Calculated properties

* GeMoRuSi [Pmm2]: PET-OMat-S (machine-learned potential) K0 200 GPa